First-principles data

According to r2SCAN+rVV10, CuAsTe (space group C2/c) (temperature: 300) has a highest principal lattice thermal conductivity (LTC) at 300 K from an r2SCAN phonon BTE calculation of 1.30 W m-1 K-1, a directionally averaged lattice thermal conductivity κ_l at 300 K for a monoisotopic composition (Peierls–Boltzmann equation, r2SCAN) of 0.94 W m-1 K-1, a four-phonon scattering rate of heat-carrying phonons normalized to their total rate at 300 K (Boltzmann equation, r2SCAN functional) of 31.0 %, a phonon mean free path at 50% cumulative lattice thermal conductivity at 300 K (BTE, r2SCAN) of 9.1 nm, a phononic thermal conductivity κ_ph parallel to the crystallographic a axis at 300 K from the BTE at the r2SCAN level of 1.08 W m-1 K-1 and a r2SCAN lattice thermal conductivity κ_L in the b direction at 300 K from the phonon Boltzmann equation of 0.49 W m-1 K-1.

According to DFT-r2SCAN, Pd3TeO6 (space group No. 12) (temperature: 300) has a highest principal lattice thermal conductivity (LTC) at 300 K from an r2SCAN phonon BTE calculation of 22.28 W m-1 K-1, a directionally averaged lattice thermal conductivity κ_l at 300 K for a monoisotopic composition (Peierls–Boltzmann equation, r2SCAN) of 19.45 W m-1 K-1, a four-phonon scattering rate of heat-carrying phonons normalized to their total rate at 300 K (Boltzmann equation, r2SCAN functional) of 7.3 %, a phonon mean free path at 50% cumulative lattice thermal conductivity at 300 K (BTE, r2SCAN) of 47.2 nm, a phononic thermal conductivity κ_ph parallel to the crystallographic a axis at 300 K from the BTE at the r2SCAN level of 17.70 W m-1 K-1 and a r2SCAN lattice thermal conductivity κ_L in the b direction at 300 K from the phonon Boltzmann equation of 22.28 W m-1 K-1.